With DFT-PBE, we obtain for TaBiBa2O6 (space group #12) a V/N of 16.2 A^3/atom.